{"formula": "aluminum orthovanadate", "sg": "Pnc2, No. 30", "case": "S_{O} (next to 2 Al and 1 V), 1 in 16", "xc": "DD-RSH-CAM", "calculated largest eigenvalue gap in the neighborhood of the Fermi level [eV]": 3.405, "calculated electronic gap between occupied and empty levels [eV]": 3.405}